With r²SCAN, we obtain for interstitial C at the C core of the basal 90° Shockley partial in SiC in P63mc, no. 186 (4H polytype, Burgers vector 1/3⟨1-100⟩, line along ⟨11-20⟩, glide plane (0001), core structure: glide set, with the double-period reconstruction, one defect per 12.3 Å of line) (remark: not checked against measurements) a transition level above the bulk valence band (0/-1, at the core) of 1.69 eV, a transition level above the bulk valence band (+2/+1, in the bulk) of 0.63 eV, a transition level above the bulk valence band (+1/0, in the bulk) of 1.13 eV, a transition level above the bulk valence band (0/-1, in the bulk) of 2.22 eV and a transition level above the bulk valence band (-1/-2, in the bulk) of 2.32 eV.
With r2SCAN+rVV10, we obtain for ferroelectric orthorhombic (Pca2_1) ZrO2(111) sandwiched between short-circuited Rh(111) electrodes (6 cation planes thick, fcc Rh strained to fit the film, abrupt single-domain model, polarization counted from cubic fluorite, at the interface that the polarization points away from) (remark: not checked against measurements) an areal density of contacts from the film's O to the electrode's Rh of 10.9 per nm², a shortest length of contacts from the film's O to the electrode's Rh of 1.97 Å, a mean length of contacts from the film's O to the electrode's Rh of 2.18 Å, an areal density of contacts from the film's Zr to the electrode's Rh of 32.8 per nm², a shortest length of contacts from the film's Zr to the electrode's Rh of 2.92 Å and a mean length of contacts from the film's Zr to the electrode's Rh of 3.43 Å.
With ωB97M-V//ωB97X-D3(BJ), we obtain for homolytic cleavage of the Ba–Cl bond in gaseous BaCl (remark: not checked against measurements) a bond dissociation energy at 0 K of 4.55 eV.
Calculations on the pre-reaction complex for the gas-phase abstraction reaction RhCl3 + SiH3 → RhCl2 + SiH3Cl (doublet state) with ωB97X-D3(BJ) yield a Rh-Si distance (additional bond between the two reactants) of 2.31 Å, a Rh-Si Mayer bond order (additional bond between the two reactants) of 0.87, a total Hirshfeld charge on the first reactant's atoms of -0.07 e and a net spin population on the first reactant's atoms of 1.03.
Calculations on a V(Ge) center in α-quartz GeO2 in P3121, no. 152 (charge -4, atom: O with 2 Ge at 1.75 to 1.92 Å, part of the defect) with r2SCAN ΔSCF (remark: such values missed their lab check) yield a final-state (screening) part of the O 1s shift (relative to the perfect crystal) of -0.22 eV.
Calculations on a C atom (in C5MoO5; bonded to O and Mo; one of 5 alike) of reacted Mo(CO)6 (split into C5MoO5 (on Si) and CO (on Si)) on bare Si(100) in the p(2×2) buckled-dimer reconstruction (adsorption density 0.85 nm⁻²) with HSE06 ΔSCF on r2SCAN+rVV10 geometries (remark: not checked against measurements; other products may be lower; less sure, as electrons probably drifted into a level that the hole pulls down) yield a core-level C 1s binding-energy shift (relative to C bonded to O and Mo in gaseous hexacarbonylmolybdenum) of -1.54 eV.
With ωB97X-D3(BJ), we obtain for gaseous TeCl(NMe2)⁺ (doublet, cation of: chloro(dimethylamido)tellurium) a Te-Cl distance of 2.258 Å, a Te-N distance of 1.948 Å and a Cl-Te-N angle of 99 degrees.
Calculations on a Re(Ga) center in wurtzite GaN in P63mc, no. 186 (M_tot = 2 μ_B at q = +2, M_tot = 1 μ_B at q = +1) with r²SCAN (remark: this method missed its lab check) yield a transition level above valence band (+2/+1) of 1.63 eV and a transition level below conduction band (+2/+1) of 0.74 eV.
Calculations on the reaction [I]* + Hf(NMe2)4 → NMe2* + [I]Hf(NMe2)3 (Hf(NMe2)4 = tetrakis(dimethylamido)hafnium) at a full inhibitor layer of iodoethane (bound by EtI → C2H4* + I* + ½ H2; 2.5 per nm²) on clean Ru(0001) surface (cell footprint 1.57 nm²) with r2SCAN+rVV10 (remark: not checked against measurements) yield a reaction energy (from the separated reactants to the adsorbed products) of 0.25 eV and a reaction energy (from the separated reactants to the separated products) of 1.62 eV.
With transition-state theory on r2SCAN+rVV10, we obtain for tetrakis(tert-butoxo)hafnium adsorbed on a full inhibitor layer of butanethiol (bound by BuSH + OH* → C4H9S* + H2O; 3.3 per nm²), less one molecule per cell, on OH-terminated amorphous HfO2 (6.7 OH nm⁻²) (1.19 nm² slab cell, gas phase at 10 Pa) (remark: not checked against measurements; crowded by its periodic images; one patch of a glass that a learned potential made; with estimated vibrations) a log10 of the equilibrium fractional coverage by the intact molecule, ignoring reactions (250 °C) of -8.0.
With transition-state theory on r2SCAN+rVV10 (no better than guessing on published processes), we obtain for the initial uptake of tetrakis(dimethylamido)hafnium after the inhibitor iodoethane (100 Pa; a layer with a one-molecule gap in each cell wherever it stays) on bare tungsten(110) versus amorphous HfO2, OH coverage 6.7 nm⁻² (precursor partial pressure 10 Pa) (remark: this method missed its lab check on sticking probabilities; first steps on ideal surfaces, not a film's selectivity; one patch of a glass that a learned potential made; the limits are for a further step that takes 1 s or no time; this approach missed its lab check on selectivity; uptake on HfO2 may be too low; uptake on W(110) may be too high) a lower limit of log10 of the uptake rate on W(110) over that on HfO2 (350 °C) of -7.4 and a upper limit of log10 of the uptake rate on W(110) over that on HfO2 (350 °C) of -6.0.
Calculations on the etch step (*O)2SiF2 + HBr(g) → (*O)SiBrF2 + *OH (HBr breaking the Si-O back bond) on α-quartz SiO2(0001) slab at a geminal hydroxyl coverage of 9.7 OH/nm² (computational cell spanning 1.44 nm² in the surface plane) with r2SCAN+rVV10 yield a length of the new Si-Br bond in the product of 2.19 Å and a length of the new O-H bond in the product of 0.97 Å.